Simulation summary

compound, space group, system, theory, remark, result
hexagonal Zr2Fe3Ge, P63/mmc, +2% uniaxial strain along [0001], SevenNet-0 (machine-learned potential), -, energy difference ΔE with respect to the unstrained lattice 2.891 meV/atom; σ_uniaxial (tensile > 0) 3.080 GPa
cubic SiO2, P213, +1.2% uniaxial strain along [110], BKS (force field), -, energy difference ΔE with respect to the unstrained lattice 0.429 meV/atom; σ_uniaxial (tensile > 0) 0.860 GPa
orthorhombic ZnGeN2, Pna21, +1.5% biaxial strain in the (001) plane, PBE+D3+U, -, energy difference ΔE with respect to the unstrained lattice 5.398 meV/atom; average of the two in-plane principal stresses (tension taken as positive) 5.460 GPa
YBiCr2O6, R3, +3.6% biaxial strain in the (0001) plane, MACE-MPA-0 (machine-learned potential), -, energy difference ΔE with respect to the unstrained lattice 27.73 meV/atom; average of the two in-plane principal stresses (tension taken as positive) 9.573 GPa
orthorhombic KSrVO4, Pnma, +1.5% biaxial strain in the (100) plane, DFT-PBE, -, energy difference ΔE with respect to the unstrained lattice 2.001 meV/atom; average of the two in-plane principal stresses (tension taken as positive) 1.537 GPa
orthorhombic TaNb3C4, Pmmm, +3% uniaxial strain along [001], MACE-MPA-0 (machine-learned potential), -, energy difference ΔE with respect to the unstrained lattice 13.00 meV/atom; σ_uniaxial (tensile > 0) 12.01 GPa
InGa2AlO6, R3, +2.25% shear strain between [0001] and [11-20], MACE-MPA-0 (machine-learned potential), -, energy difference ΔE with respect to the unstrained lattice 1.194 meV/atom; stress in shear 1.635 GPa
orthorhombic Ta10Ge3Si3, Fmm2, "+2.4% uniaxial strain along [100], other dimensions held", MACE-MPA-0 (machine-learned potential), -, energy difference ΔE with respect to the unstrained lattice 11.45 meV/atom; σ_uniaxial (tensile > 0) 9.101 GPa
WSSe, -, "atomically thin sheet, +0.5% biaxial strain in its plane", DFT-PBEsol, -, energy difference ΔE with respect to the unstrained lattice 0.688 meV/atom; mean normal membrane stress (tension positive) 0.818 N/m
tetragonal IrCoAl2, P4/mmm, -2% uniaxial strain along [110], MACE-MPA-0 (machine-learned potential), -, energy difference ΔE with respect to the unstrained lattice 4.956 meV/atom; σ_uniaxial (tensile > 0) -6.250 GPa
orthorhombic Nb2CN, Imma, +1% uniaxial strain along [100], DFT-PBE, -, energy difference ΔE with respect to the unstrained lattice 1.460 meV/atom; σ_uniaxial (tensile > 0) 4.052 GPa
TiNbTa2Si8, C222, "-3.6% biaxial strain in the (010) plane, other dimensions held", PET-OMat-S (machine-learned potential), -, energy difference ΔE with respect to the unstrained lattice 63.09 meV/atom; average of the two in-plane principal stresses (tension taken as positive) -21.04 GPa
AuCuSn2, P3m1, -1% uniaxial strain along [0001], DFT-PBEsol, doubtful, energy difference ΔE with respect to the unstrained lattice 1.046 meV/atom; σ_uniaxial (tensile > 0) -1.576 GPa
CdZnSeTe, Pmm2, -2% biaxial strain in the (001) plane, rev-vdW-DF2, -, energy difference ΔE with respect to the unstrained lattice 3.642 meV/atom; average of the two in-plane principal stresses (tension taken as positive) -1.024 GPa
rhombohedral Zn5S3Te2, R3m, "-3% uniaxial strain along [11-20], other dimensions held", Stillinger-Weber (force field), -, energy difference ΔE with respect to the unstrained lattice 13.59 meV/atom; σ_uniaxial (tensile > 0) -6.470 GPa
orthorhombic VW3, Cmmm, -1% biaxial strain in the (001) plane, PET-MAD-S 1.6 (machine-learned potential), -, energy difference ΔE with respect to the unstrained lattice 4.027 meV/atom; average of the two in-plane principal stresses (tension taken as positive) -4.225 GPa
rhombohedral In4AlP5, R3m, -1% biaxial strain in the (0001) plane, GFN1-xTB (tight binding), -, energy difference ΔE with respect to the unstrained lattice 2.010 meV/atom; average of the two in-plane principal stresses (tension taken as positive) -1.277 GPa
WTeO6, R-3, +2% biaxial strain in the (0001) plane, DFT-PBE, -, energy difference ΔE with respect to the unstrained lattice 2.659 meV/atom; average of the two in-plane principal stresses (tension taken as positive) 2.060 GPa
MgZnSSe, P3m1, "+2% biaxial strain in the (0001) plane, other dimensions held", MACE-MPA-0 (machine-learned potential), -, energy difference ΔE with respect to the unstrained lattice 7.126 meV/atom; average of the two in-plane principal stresses (tension taken as positive) 2.317 GPa
trigonal CdS, P3m1, +1.5% biaxial strain in the (0001) plane, PET-OMat-S (machine-learned potential), -, energy difference ΔE with respect to the unstrained lattice 3.412 meV/atom; average of the two in-plane principal stresses (tension taken as positive) 1.359 GPa
Sr2CdAlBi4, I-4m2, -3% biaxial strain in the (001) plane, CHGNet 0.3.0 (machine-learned potential), doubtful: it relaxed to a cell whose proportions differ from the given one's by over 8%, energy difference ΔE with respect to the unstrained lattice 8.503 meV/atom; average of the two in-plane principal stresses (tension taken as positive) -1.597 GPa
hcp Au, P63/mmc, -1.6% biaxial strain in the (11-20) plane, EAM (force field), -, energy difference ΔE with respect to the unstrained lattice 3.316 meV/atom; average of the two in-plane principal stresses (tension taken as positive) -1.775 GPa
NbSn3S8, -, "atomically thin sheet, +1% biaxial strain in its plane", CHGNet 0.3.0 (machine-learned potential), -, energy difference ΔE with respect to the unstrained lattice 1.010 meV/atom; mean normal membrane stress (tension positive) 0.403 N/m
Sb2Se3, -, "atomically thin sheet, -2% biaxial strain in its plane", DFT-PBE, -, energy difference ΔE with respect to the unstrained lattice 3.163 meV/atom; mean normal membrane stress (tension positive) -0.590 N/m
stannite Cu2HgGeS4, -, +0.75% uniaxial strain along [110], DFT-PBEsol, -, energy difference ΔE with respect to the unstrained lattice 0.263 meV/atom; σ_uniaxial (tensile > 0) 0.628 GPa
cubic HfPtSi, F-43m, +2% uniaxial strain along [001], LAK, -, energy difference ΔE with respect to the unstrained lattice 3.376 meV/atom; σ_uniaxial (tensile > 0) 2.872 GPa
trigonal PtS2, P-3m1, +0.8% biaxial strain in the (0001) plane, DFT (LDA), -, energy difference ΔE with respect to the unstrained lattice 1.643 meV/atom; average of the two in-plane principal stresses (tension taken as positive) 2.153 GPa
InB2N3, Cmc21, "+1.5% biaxial strain in the (100) plane, other dimensions held", DFT (r2SCAN), -, energy difference ΔE with respect to the unstrained lattice 8.828 meV/atom; average of the two in-plane principal stresses (tension taken as positive) 10.85 GPa
monoclinic Y2TaNbO8, C2, "+3% uniaxial strain along [010], other dimensions held", MACE-MPA-0 (machine-learned potential), -, energy difference ΔE with respect to the unstrained lattice 6.650 meV/atom; σ_uniaxial (tensile > 0) 5.298 GPa
trigonal ZrPtS2Se2, P3m1, +0.75% shear strain between [0001] and [1-100], PBE+D3(BJ), -, energy difference ΔE with respect to the unstrained lattice 0.042 meV/atom; stress in shear 0.072 GPa
hexagonal LiBaBi, P-62m, +1% uniaxial strain along [0001], PBE+D3(BJ), -, energy difference ΔE with respect to the unstrained lattice 0.448 meV/atom; σ_uniaxial (tensile > 0) 0.470 GPa
tetragonal BiSi2NbO8, I-4m2, +2.25% uniaxial strain along [001], PET-OMat-S (machine-learned potential), -, energy difference ΔE with respect to the unstrained lattice 6.061 meV/atom; σ_uniaxial (tensile > 0) 7.137 GPa